r2SCAN meta-GGA gives Fe<sub>6</sub>ZnGe (space group P4/mmm) (under biaxial strain of +1.6% in the (001) plane) (remark: without LO-TO splitting) a highest phonon wavenumber at q = 0 (without LO–TO splitting) of 309 1/cm.